Simulation summary

Compound, Symmetry, System, Method, Remark, Result
L12 TiAl3, -, -0.5% uniaxial strain parallel to [110], DFT (LDA), -, lowest optical phonon at the zone centre (negative if imaginary) 266.8 cm⁻¹
ordered Zr0.5Hf1.5AlC, "P3m1, #156", -, DFT (LDA), -, density of states within about 0.2 eV of the Fermi level 0.321 states/eV per atom
AuAs, "P21/m, #11", lattice parameters set to AuSb values, DFT (PBEsol), without LO-TO splitting, top optical phonon 161 cm-1
CaMgC3, "Pmn21, #31", -, PBEsol+D3(BJ), -, mean electron mass 0.58 m_e
Mg5CdPt4Au2, I4/mmm, -, OFR2, -, density of states within about 0.4 eV of the Fermi level 0.250 states/eV per atom
CuSc3N2S2, "P-4m2, #115", lattice parameters set to CuIn3N2S2 values, DFT (PBEsol), -, computed band gap 0.25 eV
Te2O3F2, "P-1, #2", +2% equibiaxial strain in (001), r2SCAN+D4, -, "energy relative to the unstrained cell 2.374 meV/atom; mean in-plane stress, positive in tension 1.240 GPa"
ordered Cd0.6Mg0.4Se0.4Te0.6, "R3m, #160", -, MACE-MPA-0+D3(BJ) (machine-learned potential), -, shear modulus (Hill average) 12.03 GPa; Young's modulus (Hill average) 32.96 GPa; elastic constant C11 63.46 GPa; elastic constant C12 34.57 GPa; elastic constant C13 28.97 GPa; elastic constant C33 67.23 GPa
TiWN2, "Pmm2, #25", -, DFT (PBEsol), -, computed band gap 0.00 eV
LiIrS2, "P-3m1, #164", -, RPA@r2SCAN, -, energy of formation -0.91 eV/atom
Ta2TiSi2C5, "P3m1, #156", -4.5% equibiaxial strain in (11-20), DFT (PBEsol), -, volume 11.7 Å³/atom
VIrAl2, "P4/mmm, #123", -, hybrid DFT (HSE06), -, computed band gap 0.00 eV
KGaSnS4, "I-4, #82", -0.75% equibiaxial strain in (001), DFT (PBEsol), without LO-TO splitting, top optical phonon 362 cm-1
ordered Cd0.5Zn0.5S, "P63mc, #186", -, DFT (PBEsol), -, computed smallest direct gap 1.301 eV
VNi6Bi, "P4/mmm, #123", -, DFT (r2SCAN), without LO-TO splitting, top optical phonon 286 cm-1
Ni9Ga2Ge, "P-3m1, #164", -, DFT (r2SCAN), -, density of states within about 0.4 eV of the Fermi level 0.624 states/eV per atom; spin polarisation near the Fermi level -45.79 %; highest zone-centre vibration of the computed cell 295.4 cm⁻¹; largest spin moment on one atom 0.300 μB; energy of mixing from Ni3Ge and Ni3Ga in the Pm-3m structure -0.165 meV/atom